Relaxed structures from a DFT study of interstitial F at the C core of the basal 90° Shockley partial in SiC (P63mc)

They can include metastable forms and reference structures, such as a clean host or a free molecule. Learned potentials proposed many of the starting structures, and made any amorphous part.

The defect in the dipole's cell (C448FSi448, charge +3), relaxed in r2SCAN:
897
Lattice="19.5527 -20.1928 -1.5565 17.7566 20.1928 1.5522 0 0 12.3107" pbc="T T T"
C 8.893 -5.498 -0.072
C 17.573 -17.964 -0.008
Si 19.37 -17.338 -0.002
C 19.453 -15.448 -0.004
Si 15.941 -14.79 -0.008
Si 21.244 -14.822 -0.003
C 15.97 -12.904 -0.009
C 21.283 -12.921 -0.007
Si 14.208 -12.272 -0.011
Si 19.513 -12.287 -0.008
Si 24.852 -12.31 -0.013
C 14.205 -10.401 -0.014
C 19.521 -10.395 -0.01
C 24.865 -10.399 -0.01
Si 12.431 -9.79 -0.017
Si 17.744 -9.765 -0.011
Si 23.084 -9.758 -0.009
Si 28.433 -9.764 -0.012
C 12.413 -7.916 -0.023
C 17.722 -7.873 -0.013
C 23.076 -7.845 -0.009
C 28.441 -7.833 -0.008
Si 8.883 -7.353 -0.039
Si 14.174 -7.287 -0.014
Si 19.491 -7.243 -0.011
Si 24.857 -7.205 -0.008
Si 30.234 -7.212 -0.015
C 14.133 -5.408 -0.012
C 19.438 -5.351 -0.01
C 24.83 -5.288 -0.004
C 30.258 -5.29 -0.02
Si 10.655 -4.905 -0.026
Si 5.409 -4.81 -0.023
Si 15.879 -4.751 -0.011
Si 21.202 -4.71 -0.011
Si 32.08 -4.696 -0.01
Si 26.618 -4.631 0.027
C 10.688 -3.067 -0.027
C 5.498 -2.919 -0.018
C 15.776 -2.856 -0.005
C 21.09 -2.811 -0.014
C 32.157 -2.786 -0.014
Si 13.993 -2.261 -0.004
Si 3.79 -2.238 0.013
Si 19.268 -2.2 -0.009
Si 24.654 -2.131 0.01
Si 30.374 -2.123 -0.027
C 13.744 -0.37 0.006
C 19.06 -0.313 -0.006
C 35.996 -0.304 0.002
C 26.568 -2.688 0.081
C 4.065 -0.347 0.076
Si 5.952 0.232 0.131
Si 11.947 0.228 0.065
F 8.642 0.053 0.198
Si 27.196 0.551 0.336
C 8.101 -2.978 1.335
Si 8.037 -4.855 1.446
Si 25.059 0.54 1.429
C 20.227 -17.98 1.539
Si 22.038 -17.36 1.546
C 22.118 -15.466 1.538
C 16.804 -15.431 1.531
Si 18.586 -14.805 1.533
Si 23.919 -14.849 1.533
C 13.325 -12.882 1.528
C 18.623 -12.912 1.531
C 23.954 -12.938 1.529
Si 16.858 -12.279 1.529
Si 22.178 -12.295 1.531
C 11.549 -10.408 1.523
C 16.861 -10.398 1.527
C 22.191 -10.394 1.53
C 27.539 -10.407 1.527
Si 9.773 -9.805 1.52
Si 15.086 -9.776 1.526
Si 20.409 -9.762 1.529
Si 25.759 -9.757 1.529
C 9.765 -7.94 1.507
C 15.065 -7.893 1.523
C 20.392 -7.862 1.528
C 25.761 -7.833 1.531
Si 11.531 -7.329 1.523
Si 16.827 -7.258 1.526
Si 22.167 -7.229 1.529
Si 27.548 -7.196 1.535
C 11.51 -5.466 1.526
C 6.265 -5.442 1.512
C 16.775 -5.37 1.527
C 22.12 -5.331 1.53
C 27.555 -5.271 1.545
Si 13.241 -4.789 1.524
Si 18.529 -4.728 1.528
Si 23.892 -4.683 1.532
Si 29.381 -4.667 1.533
C 2.887 -2.869 1.543
C 13.157 -2.888 1.533
C 18.415 -2.832 1.53
C 23.782 -2.783 1.532
C 29.449 -2.762 1.533
Si 6.378 -2.348 1.532
Si 11.377 -2.318 1.525
Si 16.612 -2.218 1.535
Si 21.942 -2.18 1.529
Si 33.11 -2.181 1.531
C 16.384 -0.331 1.545
C 21.705 -0.294 1.525
C 33.34 -0.283 1.513
Si 19.896 0.331 1.533
Si 35.157 0.341 1.534
Si 29.931 0.408 1.514
C 8.976 2.199 1.545
C 14.38 2.177 1.542
C 19.73 2.221 1.537
C 24.92 2.381 1.549
Si 10.768 2.805 1.54
Si 16.156 2.824 1.54
Si 21.469 2.872 1.537
Si 31.862 2.903 1.545
C 5.251 4.695 1.548
C 10.702 4.686 1.536
C 16.069 4.712 1.54
C 21.399 4.751 1.542
C 31.92 4.782 1.544
Si 7.056 5.312 1.524
Si 12.48 5.331 1.54
Si 17.839 5.358 1.54
Si 23.146 5.41 1.548
Si 28.428 5.465 1.546
C 7.078 7.231 1.534
C 12.449 7.234 1.542
C 17.799 7.251 1.542
C 23.12 7.284 1.544
C 28.427 7.324 1.541
Si 10.657 7.857 1.541
Si 16.014 7.871 1.542
Si 21.341 7.891 1.542
Si 26.651 7.921 1.545
C 10.659 9.774 1.544
C 16.007 9.766 1.544
C 21.329 9.767 1.542
C 26.644 9.779 1.535
Si 14.23 10.403 1.545
Si 19.558 10.398 1.543
Si 24.867 10.386 1.538
C 14.25 12.31 1.548
C 19.572 12.289 1.545
C 24.867 12.254 1.532
Si 16.04 12.929 1.547
Si 21.347 12.9 1.541
C 21.39 14.784 1.543
Si 27.655 -2.113 1.594
C 11.07 -0.408 1.569
C 1.341 -0.317 1.555
Si 3.154 0.303 1.574
Si 14.559 0.287 1.566
Si 9.348 0.372 1.621
C 3.354 2.193 1.561
C 30.083 2.291 1.555
Si 5.184 2.795 1.563
Si 26.665 3.003 1.593
C 26.667 4.848 1.568
C 16.093 14.825 1.551
Si 17.889 15.449 1.551
C 17.998 17.347 1.559
Si 16.25 17.992 1.556
C 28.153 -0.245 1.698
C 6.717 -0.518 1.826
C 8.226 -0.536 2.653
Si 8.805 -2.353 2.927
Si 8.881 -7.335 3.039
C 8.876 -5.469 3.012
Si 10.618 -4.835 3.046
Si 24.684 -2.132 3.042
C 30.778 -0.252 3.021
C 24.413 -0.243 3.002
Si 22.547 0.365 3.048
Si 7.923 2.779 3.046
C 17.57 -17.964 3.07
Si 19.366 -17.338 3.076
C 19.451 -15.448 3.073
Si 15.951 -14.778 3.07
Si 21.241 -14.821 3.074
C 15.976 -12.897 3.069
C 21.282 -12.92 3.071
Si 14.21 -12.274 3.068
Si 19.512 -12.287 3.07
Si 24.851 -12.307 3.067
C 14.207 -10.404 3.065
C 19.521 -10.395 3.068
C 24.865 -10.397 3.068
Si 12.434 -9.794 3.062
Si 17.743 -9.767 3.067
Si 23.083 -9.757 3.069
Si 28.433 -9.762 3.068
C 12.42 -7.927 3.055
C 17.721 -7.874 3.065
C 23.076 -7.845 3.068
C 28.441 -7.832 3.075
Si 14.175 -7.284 3.059
Si 19.491 -7.243 3.067
Si 24.858 -7.205 3.069
Si 30.234 -7.212 3.077
C 14.134 -5.404 3.057
C 19.437 -5.352 3.067
C 24.832 -5.29 3.068
C 30.26 -5.291 3.084
Si 5.407 -4.817 3.064
Si 15.876 -4.748 3.065
Si 21.201 -4.711 3.068
Si 32.084 -4.702 3.076
Si 26.62 -4.633 3.073
C 5.497 -2.941 3.074
C 10.571 -2.937 3.056
C 15.77 -2.852 3.069
C 21.086 -2.815 3.068
C 32.172 -2.799 3.081
C 26.573 -2.691 3.071
Si 13.979 -2.251 3.077
Si 3.781 -2.247 3.084
Si 19.267 -2.201 3.069
Si 30.4 -2.13 3.072
C 13.688 -0.367 3.121
C 3.954 -0.347 3.126
C 19.054 -0.315 3.066
C 35.991 -0.303 3.079
Si 0.499 0.323 3.098
Si 17.246 0.314 3.075
Si 32.556 0.374 3.061
C 6.062 2.143 3.098
C 11.667 2.124 3.092
C 17.074 2.205 3.075
C 22.359 2.248 3.077
C 32.703 2.258 3.08
C 27.527 2.374 3.14
Si 13.461 2.789 3.089
Si 18.828 2.847 3.074
Si 24.069 2.938 3.099
Si 34.487 2.877 3.082
Si 29.28 3.005 3.087
C 7.946 4.676 3.06
C 13.38 4.684 3.08
C 18.744 4.731 3.078
C 24.033 4.802 3.096
C 29.299 4.849 3.081
Si 9.759 5.295 3.076
Si 15.161 5.339 3.082
Si 20.5 5.378 3.08
Si 31.072 5.441 3.082
Si 25.782 5.452 3.102
C 9.76 7.216 3.08
C 15.124 7.24 3.082
C 20.464 7.264 3.08
C 25.771 7.313 3.087
Si 7.977 7.866 3.078
Si 13.336 7.865 3.083
Si 18.683 7.881 3.08
Si 23.994 7.908 3.082
Si 29.311 7.924 3.081
C 13.333 9.77 3.085
C 18.673 9.767 3.081
C 23.984 9.772 3.077
Si 11.554 10.418 3.084
Si 16.899 10.4 3.082
Si 22.212 10.395 3.079
C 11.568 12.343 3.086
C 16.918 12.299 3.085
C 22.22 12.276 3.079
Si 13.366 12.948 3.086
Si 18.699 12.919 3.084
Si 23.994 12.876 3.071
C 18.752 14.809 3.087
C 13.408 14.852 3.087
Si 20.538 15.428 3.085
Si 15.22 15.465 3.089
C 15.32 17.367 3.092
Si 18.908 17.979 3.097
Si 11.825 0.223 3.179
Si 5.74 0.251 3.189
Si 27.851 0.574 3.413
Si 8.276 0.221 4.401
C 8.047 -3.011 4.499
Si 29.992 0.545 4.504
C 8.777 2.088 4.548
C 20.222 -17.978 4.616
Si 22.031 -17.356 4.624
C 22.115 -15.463 4.615
C 16.803 -15.434 4.61
Si 18.585 -14.807 4.613
Si 23.914 -14.845 4.612
C 13.323 -12.888 4.607
C 18.623 -12.913 4.61
C 23.951 -12.936 4.607
Si 16.858 -12.279 4.608
Si 22.177 -12.294 4.609
C 11.55 -10.409 4.6
C 16.86 -10.397 4.606
C 22.19 -10.394 4.608
C 27.539 -10.408 4.606
Si 9.773 -9.806 4.593
Si 15.086 -9.774 4.603
Si 20.41 -9.761 4.607
Si 25.759 -9.756 4.608
C 9.766 -7.942 4.577
C 15.064 -7.89 4.599
C 20.394 -7.86 4.606
C 25.76 -7.831 4.609
Si 11.53 -7.325 4.584
Si 16.826 -7.257 4.603
Si 22.17 -7.226 4.607
Si 27.543 -7.187 4.614
C 6.254 -5.465 4.595
C 11.509 -5.459 4.575
C 16.774 -5.371 4.603
C 22.128 -5.325 4.607
C 27.533 -5.247 4.623
Si 8.015 -4.871 4.554
Si 13.25 -4.8 4.597
Si 18.529 -4.728 4.605
Si 23.904 -4.676 4.606
Si 29.337 -4.619 4.61
C 2.882 -2.866 4.622
C 13.183 -2.917 4.605
C 18.415 -2.833 4.607
C 23.816 -2.767 4.598
C 29.333 -2.636 4.606
Si 11.417 -2.366 4.621
Si 6.361 -2.302 4.62
Si 16.615 -2.218 4.608
Si 21.955 -2.179 4.601
Si 33.122 -2.18 4.611
C 1.34 -0.317 4.649
C 16.407 -0.331 4.611
C 21.711 -0.294 4.582
C 33.346 -0.284 4.608
Si 14.597 0.29 4.626
Si 19.896 0.332 4.598
Si 35.156 0.341 4.62
Si 25.115 0.399 4.588
C 3.357 2.19 4.648
C 14.404 2.181 4.617
C 19.726 2.221 4.612
C 24.96 2.287 4.627
C 30.133 2.385 4.622
Si 10.679 2.691 4.612
Si 16.167 2.828 4.616
Si 21.464 2.872 4.613
Si 31.894 2.943 4.621
C 10.654 4.622 4.616
C 5.251 4.695 4.632
C 16.076 4.715 4.618
C 21.397 4.752 4.618
C 26.664 4.835 4.643
C 31.938 4.808 4.621
Si 7.054 5.316 4.613
Si 12.454 5.3 4.618
Si 17.843 5.36 4.618
Si 23.14 5.421 4.624
Si 28.427 5.455 4.629
C 7.077 7.234 4.618
C 12.437 7.218 4.619
C 17.801 7.253 4.619
C 23.117 7.291 4.621
C 28.426 7.317 4.621
Si 10.654 7.859 4.619
Si 16.016 7.873 4.62
Si 21.339 7.894 4.619
Si 26.652 7.919 4.623
C 10.658 9.775 4.622
C 16.008 9.767 4.621
C 21.328 9.769 4.617
C 26.644 9.777 4.612
Si 14.231 10.405 4.622
Si 19.557 10.398 4.62
Si 24.868 10.388 4.614
C 14.25 12.313 4.624
C 19.571 12.288 4.622
C 24.868 12.259 4.608
Si 16.04 12.93 4.624
Si 21.346 12.899 4.619
C 16.092 14.826 4.626
C 21.388 14.78 4.621
Si 17.889 15.45 4.627
C 17.997 17.35 4.634
Si 16.248 17.993 4.632
Si 27.39 -2.084 4.662
C 6.541 -0.402 4.743
Si 3.156 0.3 4.679
Si 5.19 2.793 4.651
Si 26.665 2.984 4.667
C 11.017 -0.533 4.819
C 26.897 -0.237 4.763
C 9.485 -0.555 5.528
Si 8.971 -2.392 5.967
C 17.572 -17.965 6.148
Si 15.941 -14.791 6.147
C 15.97 -12.904 6.146
C 21.283 -12.921 6.15
Si 14.208 -12.272 6.144
Si 19.513 -12.287 6.148
Si 24.851 -12.31 6.145
C 14.206 -10.402 6.141
C 19.521 -10.395 6.146
C 24.865 -10.399 6.146
Si 12.431 -9.791 6.138
Si 17.744 -9.766 6.144
Si 23.083 -9.758 6.147
Si 28.433 -9.763 6.144
C 12.414 -7.918 6.13
C 17.723 -7.873 6.142
C 23.076 -7.845 6.147
C 28.442 -7.833 6.148
Si 8.883 -7.357 6.115
Si 14.174 -7.285 6.137
Si 19.492 -7.243 6.144
Si 24.857 -7.204 6.148
Si 30.234 -7.212 6.14
C 8.89 -5.508 6.085
C 14.134 -5.407 6.138
C 19.439 -5.351 6.143
C 30.258 -5.29 6.136
Si 10.645 -4.893 6.128
Si 5.398 -4.821 6.131
Si 15.879 -4.751 6.142
Si 21.203 -4.71 6.144
Si 32.08 -4.696 6.145
C 10.652 -3.058 6.138
C 5.471 -2.938 6.135
C 15.78 -2.857 6.148
C 21.092 -2.812 6.14
C 32.158 -2.786 6.141
Si 13.996 -2.256 6.147
Si 19.272 -2.2 6.143
Si 30.374 -2.123 6.129
C 19.066 -0.313 6.144
C 24.271 -0.26 6.105
C 30.64 -0.225 6.085
Si 22.497 0.361 6.132
Si 32.506 0.376 6.131
C 11.694 2.122 6.14
Si 7.941 2.737 6.123
Si 13.472 2.799 6.148
Si 24.067 2.94 6.148
C 7.953 4.654 6.145
Si 19.369 -17.339 6.156
C 19.452 -15.449 6.152
Si 21.242 -14.822 6.154
C 24.83 -5.288 6.151
Si 26.618 -4.631 6.183
C 26.568 -2.687 6.236
Si 3.772 -2.241 6.17
Si 24.654 -2.131 6.165
C 13.79 -0.366 6.167
C 4.016 -0.347 6.24
C 35.991 -0.304 6.157
Si 11.996 0.23 6.205
Si 0.487 0.325 6.177
Si 17.251 0.313 6.152
C 6.085 2.144 6.206
C 17.076 2.204 6.155
C 22.352 2.248 6.15
C 32.695 2.257 6.158
C 27.516 2.357 6.217
Si 18.829 2.845 6.154
Si 34.484 2.873 6.162
Si 29.272 2.961 6.176
C 13.385 4.69 6.154
C 18.745 4.73 6.157
C 24.031 4.802 6.157
C 29.294 4.823 6.167
Si 9.757 5.29 6.152
Si 15.164 5.342 6.155
Si 20.501 5.377 6.158
Si 25.782 5.45 6.175
Si 31.066 5.432 6.161
C 9.758 7.214 6.156
C 15.126 7.242 6.157
C 20.465 7.263 6.158
C 25.771 7.311 6.163
Si 7.977 7.867 6.157
Si 13.336 7.862 6.156
Si 18.684 7.881 6.158
Si 23.994 7.907 6.16
Si 29.312 7.924 6.158
C 13.334 9.767 6.159
C 18.672 9.766 6.159
C 23.984 9.771 6.154
Si 11.556 10.413 6.161
Si 16.898 10.4 6.16
Si 22.21 10.391 6.157
C 11.574 12.332 6.165
C 16.917 12.299 6.162
C 22.216 12.27 6.157
Si 13.368 12.946 6.165
Si 18.698 12.918 6.161
Si 23.989 12.864 6.15
C 13.414 14.849 6.168
C 18.749 14.81 6.165
Si 20.534 15.428 6.163
Si 15.223 15.463 6.167
C 15.327 17.365 6.171
Si 18.904 17.979 6.177
Si 5.873 0.247 6.304
Si 27.195 0.551 6.492
Si 9.416 0.213 7.329
C 8.058 -3.037 7.498
Si 8.023 -4.889 7.602
Si 25.059 0.54 7.583
C 8.978 2.103 7.583
C 20.226 -17.98 7.698
Si 22.038 -17.36 7.705
C 22.118 -15.466 7.696
C 16.804 -15.431 7.687
Si 23.919 -14.851 7.692
Si 18.585 -14.805 7.689
C 13.326 -12.883 7.683
C 18.623 -12.912 7.687
C 23.953 -12.94 7.687
Si 16.858 -12.28 7.684
Si 22.178 -12.296 7.688
C 11.55 -10.411 7.678
C 16.861 -10.398 7.682
C 22.191 -10.395 7.686
C 27.54 -10.41 7.683
Si 9.774 -9.809 7.674
Si 15.087 -9.777 7.679
Si 20.409 -9.763 7.685
Si 25.76 -9.758 7.685
C 9.767 -7.947 7.66
C 15.066 -7.895 7.675
C 20.392 -7.862 7.684
C 25.762 -7.834 7.687
Si 11.532 -7.332 7.673
Si 16.828 -7.259 7.68
Si 22.168 -7.229 7.685
Si 27.548 -7.196 7.691
C 6.252 -5.461 7.667
C 11.514 -5.471 7.672
C 16.778 -5.372 7.68
C 22.121 -5.331 7.685
C 27.555 -5.271 7.7
Si 13.247 -4.794 7.675
Si 18.532 -4.729 7.682
Si 23.892 -4.683 7.687
Si 29.381 -4.667 7.688
C 2.877 -2.874 7.701
C 13.174 -2.9 7.685
C 18.423 -2.833 7.683
C 23.782 -2.783 7.687
C 29.449 -2.762 7.688
Si 6.349 -2.371 7.669
Si 11.404 -2.318 7.666
Si 16.624 -2.218 7.684
Si 21.942 -2.181 7.684
Si 33.11 -2.181 7.687
Si 27.655 -2.113 7.749
C 11.163 -0.426 7.729
C 1.326 -0.318 7.717
C 16.413 -0.331 7.698
C 21.705 -0.294 7.681
C 33.34 -0.283 7.669
Si 3.13 0.303 7.737
Si 14.602 0.289 7.711
Si 19.896 0.331 7.689
Si 35.156 0.341 7.691
Si 29.931 0.408 7.669
C 3.345 2.194 7.721
C 14.394 2.18 7.696
C 19.73 2.221 7.693
C 30.084 2.291 7.71
C 24.919 2.381 7.705
Si 5.175 2.8 7.718
Si 10.76 2.769 7.667
Si 16.163 2.827 7.694
Si 21.468 2.872 7.693
Si 31.862 2.903 7.7
Si 26.665 3.003 7.748
C 5.246 4.699 7.707
C 10.692 4.665 7.689
C 16.073 4.715 7.695
C 21.399 4.751 7.697
C 26.667 4.848 7.723
C 31.92 4.781 7.699
Si 7.053 5.311 7.681
Si 12.474 5.322 7.694
Si 17.841 5.359 7.695
Si 23.146 5.409 7.703
Si 28.427 5.465 7.701
C 7.077 7.231 7.694
C 12.446 7.229 7.696
C 17.801 7.252 7.697
C 23.12 7.284 7.699
C 28.427 7.323 7.696
Si 10.656 7.856 7.696
Si 16.015 7.873 7.697
Si 21.341 7.89 7.697
Si 26.652 7.92 7.699
C 10.658 9.773 7.7
C 16.008 9.766 7.699
C 21.329 9.766 7.696
C 26.644 9.777 7.689
Si 14.23 10.402 7.7
Si 19.557 10.396 7.698
Si 24.867 10.383 7.692
C 24.866 12.25 7.687
C 14.25 12.31 7.703
C 19.569 12.286 7.7
Si 16.039 12.928 7.703
Si 21.343 12.896 7.696
C 16.091 14.825 7.706
C 21.382 14.777 7.698
Si 17.888 15.448 7.706
C 17.996 17.347 7.714
Si 16.248 17.992 7.711
C 6.698 -0.532 7.886
C 28.153 -0.245 7.853
C 8.205 -0.518 8.511
Si 8.796 -2.369 9.029
Si 7.947 2.723 9.143
C 17.569 -17.964 9.227
Si 19.366 -17.337 9.233
C 19.45 -15.447 9.229
Si 15.951 -14.778 9.226
Si 21.241 -14.821 9.231
C 15.976 -12.897 9.224
C 21.281 -12.92 9.227
Si 14.21 -12.274 9.223
Si 19.512 -12.287 9.226
Si 24.855 -12.314 9.222
C 14.208 -10.404 9.22
C 19.521 -10.396 9.224
C 24.868 -10.401 9.224
Si 12.434 -9.796 9.216
Si 17.743 -9.767 9.222
Si 23.085 -9.759 9.224
Si 28.433 -9.763 9.223
C 12.421 -7.928 9.209
C 17.721 -7.874 9.22
C 23.077 -7.846 9.224
C 28.441 -7.833 9.231
Si 8.882 -7.351 9.192
Si 14.178 -7.291 9.211
Si 19.491 -7.244 9.222
Si 24.858 -7.206 9.225
Si 30.234 -7.212 9.232
C 8.878 -5.491 9.162
C 14.142 -5.413 9.207
C 19.438 -5.352 9.223
C 24.832 -5.291 9.224
C 30.26 -5.291 9.24
Si 10.618 -4.852 9.187
Si 5.402 -4.825 9.216
Si 15.883 -4.751 9.217
Si 21.201 -4.712 9.224
Si 32.084 -4.702 9.231
Si 26.62 -4.633 9.228
C 10.581 -2.954 9.194
C 5.486 -2.947 9.224
C 15.787 -2.855 9.22
C 21.087 -2.815 9.224
C 32.172 -2.799 9.237
C 26.573 -2.691 9.226
Si 3.774 -2.253 9.239
Si 14.007 -2.252 9.215
Si 19.269 -2.202 9.225
Si 24.683 -2.132 9.198
Si 30.4 -2.13 9.228
C 19.058 -0.316 9.226
C 30.778 -0.252 9.177
C 35.989 -0.303 9.239
C 24.412 -0.243 9.158
Si 17.253 0.313 9.234
Si 22.547 0.365 9.204
Si 32.556 0.374 9.218
C 6.072 2.121 9.237
C 11.683 2.129 9.228
C 17.075 2.204 9.233
C 22.358 2.248 9.233
C 32.703 2.258 9.236
Si 13.47 2.797 9.235
Si 18.829 2.847 9.23
Si 34.486 2.877 9.238
Si 29.28 3.004 9.243
C 7.958 4.639 9.199
C 13.384 4.688 9.233
C 18.744 4.731 9.234
C 29.299 4.849 9.237
Si 9.762 5.283 9.225
Si 15.164 5.341 9.235
Si 20.501 5.378 9.235
Si 31.072 5.441 9.237
C 9.759 7.208 9.234
C 15.125 7.241 9.236
C 20.465 7.263 9.236
C 25.771 7.313 9.242
Si 7.978 7.862 9.234
Si 13.336 7.863 9.237
Si 18.684 7.881 9.236
Si 23.994 7.907 9.238
Si 29.312 7.922 9.235
C 13.333 9.768 9.239
C 18.672 9.766 9.237
C 23.983 9.77 9.232
Si 11.554 10.417 9.239
Si 16.898 10.4 9.238
Si 22.209 10.39 9.234
C 11.568 12.343 9.242
C 16.917 12.298 9.24
C 22.215 12.269 9.234
Si 13.366 12.948 9.241
Si 18.697 12.917 9.24
Si 23.987 12.863 9.226
C 18.748 14.807 9.243
C 13.408 14.852 9.243
Si 20.532 15.424 9.24
Si 15.219 15.464 9.245
C 15.32 17.367 9.248
C 3.958 -0.354 9.276
C 13.745 -0.365 9.259
Si 5.747 0.226 9.301
Si 11.917 0.247 9.255
Si 0.496 0.323 9.259
C 27.527 2.374 9.296
Si 24.069 2.938 9.255
C 24.033 4.802 9.251
Si 25.782 5.452 9.257
Si 18.9 17.977 9.255
Si 27.85 0.574 9.567
Si 8.327 0.207 10.26
C 8.045 -3.037 10.612
C 9.767 -7.944 10.735
Si 11.531 -7.329 10.738
C 6.252 -5.468 10.749
C 11.515 -5.461 10.726
Si 8.015 -4.893 10.695
Si 13.266 -4.82 10.746
C 13.227 -2.939 10.746
C 21.711 -0.294 10.74
Si 25.115 0.399 10.743
Si 29.992 0.545 10.659
C 8.815 2.051 10.677
Si 10.69 2.687 10.741
C 20.227 -17.978 10.77
Si 22.038 -17.358 10.777
C 22.118 -15.465 10.768
C 16.802 -15.433 10.765
Si 23.92 -14.851 10.764
Si 18.585 -14.806 10.768
C 13.323 -12.888 10.762
C 18.622 -12.912 10.765
C 23.953 -12.94 10.76
Si 16.858 -12.279 10.764
Si 22.178 -12.296 10.764
C 11.55 -10.409 10.756
C 16.86 -10.397 10.762
C 22.191 -10.395 10.763
C 27.539 -10.411 10.759
Si 9.774 -9.807 10.751
Si 15.086 -9.775 10.759
Si 20.41 -9.762 10.762
Si 25.76 -9.758 10.762
C 15.064 -7.891 10.756
C 20.394 -7.86 10.761
C 25.76 -7.832 10.764
Si 16.826 -7.258 10.759
Si 22.17 -7.227 10.763
Si 27.543 -7.187 10.769
C 16.774 -5.371 10.76
C 22.127 -5.326 10.762
C 27.533 -5.248 10.779
Si 18.529 -4.728 10.762
Si 23.904 -4.676 10.762
Si 29.337 -4.619 10.765
C 2.887 -2.866 10.781
C 18.416 -2.833 10.764
C 23.816 -2.767 10.754
C 29.333 -2.636 10.762
Si 11.477 -2.446 10.753
Si 6.373 -2.31 10.754
Si 16.617 -2.219 10.765
Si 21.954 -2.179 10.757
Si 33.122 -2.18 10.767
Si 27.39 -2.084 10.817
C 11.107 -0.567 10.824
C 6.629 -0.421 10.828
C 1.351 -0.318 10.806
C 16.406 -0.332 10.774
C 33.345 -0.284 10.765
Si 3.175 0.298 10.835
Si 14.598 0.29 10.781
Si 19.896 0.331 10.758
Si 35.155 0.341 10.777
C 3.369 2.187 10.803
C 14.4 2.181 10.773
C 19.726 2.22 10.769
C 24.96 2.287 10.782
C 30.133 2.385 10.777
Si 5.209 2.776 10.8
Si 16.167 2.828 10.772
Si 21.463 2.871 10.77
Si 31.894 2.943 10.777
Si 26.666 2.984 10.822
C 10.659 4.617 10.767
C 5.259 4.681 10.785
C 16.075 4.714 10.772
C 21.396 4.752 10.774
C 26.664 4.835 10.799
C 31.937 4.808 10.776
Si 7.066 5.29 10.761
Si 12.457 5.299 10.77
Si 17.843 5.359 10.773
Si 23.14 5.42 10.779
Si 28.427 5.454 10.784
C 7.082 7.218 10.77
C 12.438 7.216 10.774
C 17.801 7.252 10.775
C 23.117 7.291 10.777
C 28.427 7.317 10.776
Si 10.654 7.856 10.773
Si 16.016 7.872 10.775
Si 21.339 7.893 10.775
Si 26.652 7.918 10.778
C 10.659 9.773 10.776
C 16.008 9.766 10.777
C 21.327 9.767 10.774
C 26.644 9.775 10.768
Si 14.231 10.405 10.777
Si 19.556 10.397 10.776
Si 24.867 10.384 10.769
C 14.25 12.313 10.779
C 19.569 12.286 10.777
C 24.866 12.252 10.764
Si 16.04 12.929 10.78
Si 21.343 12.896 10.774
C 16.092 14.826 10.783
C 21.383 14.777 10.776
Si 17.888 15.449 10.784
C 17.996 17.349 10.793
Si 16.247 17.992 10.79
C 26.897 -0.237 10.918
C 9.716 -0.809 10.981
Si 9.018 -2.436 12.036
C 30.64 -0.225 12.24
C 24.272 -0.26 12.261
Si 0.494 0.325 12.331
Si 17.243 0.313 12.314
Si 22.498 0.362 12.288
Si 32.505 0.377 12.287
C 11.671 2.111 12.291
C 17.072 2.204 12.313
C 22.352 2.248 12.306
C 32.694 2.258 12.313
Si 7.962 2.712 12.284
Si 13.467 2.794 12.301
Si 18.827 2.845 12.311
Si 24.067 2.941 12.304
Si 34.483 2.874 12.318
Si 29.272 2.961 12.331
C 7.967 4.635 12.299
C 13.381 4.685 12.31
C 18.743 4.729 12.312
C 24.032 4.803 12.312
C 29.294 4.823 12.322
Si 9.764 5.288 12.304
Si 15.162 5.339 12.31
Si 20.501 5.377 12.314
Si 25.782 5.45 12.331
Si 31.066 5.432 12.316
C 9.761 7.212 12.311
C 15.125 7.239 12.312
C 20.465 7.263 12.314
C 25.771 7.311 12.319
Si 7.979 7.863 12.309
Si 13.337 7.864 12.311
Si 18.683 7.88 12.314
Si 23.994 7.907 12.316
Si 29.312 7.924 12.313
C 13.335 9.767 12.314
C 18.672 9.766 12.315
C 23.984 9.771 12.31
Si 11.556 10.413 12.316
Si 16.898 10.4 12.316
Si 22.209 10.39 12.312
C 11.574 12.332 12.319
C 16.917 12.299 12.318
C 22.215 12.269 12.312
Si 13.368 12.946 12.32
Si 18.699 12.918 12.317
Si 23.987 12.86 12.305
C 13.414 14.849 12.324
C 18.75 14.809 12.321
Si 20.536 15.428 12.32
Si 15.222 15.463 12.323
C 15.326 17.365 12.328
Si 18.908 17.979 12.335
C 6.114 2.127 12.36
C 27.516 2.358 12.372
